crystal  symmetry  system  functional  net moment [μB per atom]
Mn2Ge  No. 194  ε_biax = +1% in the (0001) plane  OFR2  1.49